When rhombohedral BaTl2MoWO8 (space group #160) is calculated with HSE06, the calculated bandgap is 5.1 eV.

We ran r2SCAN on a tetragonal TaGeSb(100) slab (space group #129) (5.6 Å thick film) and found that its vacuum work function is 4.7 eV.